## tetragonal TaNi2Al3(110) slab (P4/mmm), film 6.1 angstroms in thickness
DFT-r2SCAN results
density of electronic states g(E) within roughly 0.2 eV on either side of the Fermi level: 0.624 states/eV per atom

## tetragonal SrNi2Ga2(100) slab (P4/nmm), film 8.4 angstroms in thickness
OFR2 results
density of electronic states g(E) within roughly 0.2 eV on either side of the Fermi level: 0.561 states/eV per atom

## tetragonal Al8Si(101) slab (I4/mmm), film 7.2 angstroms in thickness
DFT-HSE06 results
remark: doubtful
density of electronic states g(E) within roughly 0.2 eV on either side of the Fermi level: 0.407 states/eV per atom

## orthorhombic Ba2Ag(010) slab (Pnma), film 9.5 angstroms in thickness
DFT-r2SCAN results
density of electronic states g(E) within roughly 0.2 eV on either side of the Fermi level: 1.187 states/eV per atom